Simulation summary

The Li_Ru defect in L12 NbRu3 (Pm-3m) (1 in 24) was studied in r2SCAN+D3(BJ), where its electronic DOS in a window of about ±0.4 eV centered on the Fermi energy equals 0.995 states/eV per atom.

Within SG4, the Ba_Sr defect (next to 4 Ag and 3 Ga) in Sr2AgGa (P21/m) (1 in 16) is found to have an electronic DOS in a window of about ±0.4 eV centered on the Fermi energy of 0.733 states/eV per atom.

Within v2-sregTM, a neutral La vacancy in LaNi2Al3 (P6/mmm) (36-atom cell) is found to have an electronic DOS in a window of about ±0.4 eV centered on the Fermi energy of 0.677 states/eV per atom.

A neutral H interstitial in ScCoZn (P31m) (27-atom cell) was studied in PBEsol, where its electronic DOS in a window of about ±0.4 eV centered on the Fermi energy equals 0.740 states/eV per atom.

Within PBEsol, BaSrLaO3 (C2/c) is found to have an electronic DOS in a window of about ±0.4 eV centered on the Fermi energy of 0.259 states/eV per atom and a ΔE_mix vs. Immm Ba2LaO3 and Immm Sr2LaO3 of 6.724 meV atom⁻¹.

Within vdW-DF3-opt1, MgScPt (P31m) is found to have an electronic DOS in a window of about ±0.4 eV centered on the Fermi energy of 0.771 states/eV per atom.

Within mBEEF, the Zr_Y defect (site 2 of 3) in Y5Ge2O12 (C2/m) (1 in 10) is found to have an electronic DOS in a window of about ±0.4 eV centered on the Fermi energy of 0.580 states/eV per atom.

The Te_Si× defect in Y4SiPTe2 (P2/m) (32-atom cell) was studied in HISS, where its electronic DOS in a window of about ±0.4 eV centered on the Fermi energy equals 0.277 states/eV per atom.

Ba2Pt3ZnSi4 (P-4m2) was studied in HSE12s, where its electronic DOS in a window of about ±0.4 eV centered on the Fermi energy equals 0.385 states/eV per atom.

Within r2SCAN, the Li_Sn defect in Heusler MnCo2Sn (1 in 8) is found to have an electronic DOS in a window of about ±0.4 eV centered on the Fermi energy of 0.704 states/eV per atom, a spin polarization near EF of -20.00 %, a total magnetic moment per cell of 42.06 μ_B and a max. atomic spin moment ms of 3.489 μ_B.

A neutral Al-on-Zn antisite in Pt5ZnAl2 (Cmmm) (32-atom cell) was studied in HSE06, where its electronic DOS in a window of about ±0.4 eV centered on the Fermi energy equals 0.138 states/eV per atom.

Within PBEsol, the Ga_Sn defect in Nb6IrSn (Pm-3) (1 in 4) is found to have an electronic DOS in a window of about ±0.4 eV centered on the Fermi energy of 1.014 states/eV per atom.

Within AM05, the Mo_Ti defect in Ti3Pt (Pm-3n) (1 in 24) is found to have an electronic DOS in a window of about ±0.4 eV centered on the Fermi energy of 1.162 states/eV per atom.

Within PBEsol, Fe7PdB4 (Amm2) (far pair) is found to have an electronic DOS in a window of about ±0.4 eV centered on the Fermi energy of 0.767 states/eV per atom, a spin polarization near EF of -16.87 %, a total magnetic moment per cell of 25.26 μ_B, a max. atomic spin moment ms of 2.023 μ_B and a pairwise interaction energy ΔE_int (positive = repulsive) of -0.110 eV.

The Ga_Zn defect in La2PdZn (P21/m) (1 in 8) was studied in optB88-vdW, where its electronic DOS in a window of about ±0.4 eV centered on the Fermi energy equals 0.970 states/eV per atom.

A neutral Ir vacancy (next to 10 Ir and 2 Zr) in ZrIr7 (Fm-3m) (32-atom cell) was studied in r2SCAN, where its electronic DOS in a window of about ±0.4 eV centered on the Fermi energy equals 0.724 states/eV per atom.

Within r2SCAN+D3(BJ)-ATM, S substituting for P in BaPt2P (I41/amd) (1 in 8) is found to have an electronic DOS in a window of about ±0.4 eV centered on the Fermi energy of 0.277 states/eV per atom.

Within r2SCAN+SOC, the Li_Rh defect in A15 Nb3Rh (1 in 8) is found to have an electronic DOS in a window of about ±0.4 eV centered on the Fermi energy of 0.833 states/eV per atom.

Within HSE06, YAg7Al5 (C2) is found to have an electronic DOS in a window of about ±0.4 eV centered on the Fermi energy of 0.247 states/eV per atom.

The S_Sn× defect (next to 5 As and 1 S) in Sn4As3S (Cmmm) (32-atom cell) was studied in PBEsol, where its electronic DOS in a window of about ±0.4 eV centered on the Fermi energy equals 0.412 states/eV per atom.

Ti3Mo2C5 (C2/m) was studied in WC, where its electronic DOS in a window of about ±0.4 eV centered on the Fermi energy equals 0.379 states/eV per atom.

The Si_Ge× defect (site 3 of 5) in Sn4SiGe5 (Cm) (30-atom cell) was studied in r2SCAN, where its electronic DOS in a window of about ±0.4 eV centered on the Fermi energy equals 0.059 states/eV per atom.

Rh3Bi2S2 (I213) was studied in optB88-vdW, where its electronic DOS in a window of about ±0.4 eV centered on the Fermi energy equals 0.506 states/eV per atom.

Within SCAN+rVV10, the As_Si defect in Y3Ag3Si2Ge (P31m) (1 in 6) is found to have an electronic DOS in a window of about ±0.4 eV centered on the Fermi energy of 0.194 states/eV per atom.

Within HLE17, RuPd7 (Fm-3m) is found to have an electronic DOS in a window of about ±0.4 eV centered on the Fermi energy of 1.666 states/eV per atom.

A neutral H vacancy in ScHCl (R-3m) (24-atom cell) was studied in HSE06+D3(BJ), where its electronic DOS in a window of about ±0.4 eV centered on the Fermi energy equals 0.070 states/eV per atom.

The Au_Zn defect in Ca2Ag5Zn2 (P4/mmm) (1 in 8) was studied in r2SCAN, where its electronic DOS in a window of about ±0.4 eV centered on the Fermi energy equals 0.364 states/eV per atom.

MgCd2Cu (Fmmm) was studied in HSE06, where its electronic DOS in a window of about ±0.4 eV centered on the Fermi energy equals 0.239 states/eV per atom.

Within HSE06, the v_Ti× defect (next to 8 Ti) in Ti4Rh3 (R-3) (28-atom cell) is found to have an electronic DOS in a window of about ±0.4 eV centered on the Fermi energy of 0.805 states/eV per atom.

Sn2PbSi3C4Ge2 (P1) was studied in LDA, where its electronic DOS in a window of about ±0.4 eV centered on the Fermi energy equals 0.209 states/eV per atom.

The v_Fe× defect in MnFe2Co3Ni6 (P2/m) (24-atom cell) was studied in HSE06 (remark: doubtful: the run may have ended in a false, metastable or unconverged electronic or spin state), where its electronic DOS in a window of about ±0.4 eV centered on the Fermi energy equals 0.287 states/eV per atom, its spin polarization near EF equals -25.32 % and its total magnetic moment per cell equals 37.18 μ_B.

Within HSE06, the v_Zn× defect (site 2 of 3) in Ba2Au3Zn4Ge (P-4m2) (30-atom cell) is found to have an electronic DOS in a window of about ±0.4 eV centered on the Fermi energy of 0.361 states/eV per atom.